Simulation summary

With DFT-r2SCAN, we obtain for AlPdRhZr (F4̄3m) a states at the Fermi level of 0.65 per eV per atom.